DFT results

1. (001)-oriented ordered Mg0.25Hg0.5Zn0.25Se surface (No. 82): r2SCAN+rVV10 surface formation energy 0.53 J m⁻²
2. Pm2O3 (Ia-3), (111) surface: r2SCAN+rVV10 surface formation energy 1.12 J m⁻²
3. (102)-oriented Au2Cd3In surface (No. 26): DFT-r2SCAN surface formation energy 0.57 J m⁻²
4. CsYTe4 (P4/nbm), (001) surface: r2SCAN+rVV10 surface formation energy 0.35 J m⁻²
5. Ag2Ga2TeS3 (C2), (11-1) surface: DFT-r2SCAN surface formation energy 0.38 J m⁻²
6. (10-17)-oriented Bi3InS6 surface (No. 160): r2SCAN+rVV10 surface formation energy 0.51 J m⁻²
7. (10-17)-oriented Na3NdBr6 surface (No. 148): r2SCAN+rVV10 (remark: perhaps lowered by a distortion) surface formation energy 0.26 J m⁻²
8. GaSn2Bi (I-42d), (001) surface: DFT-r2SCAN surface formation energy 0.51 J m⁻²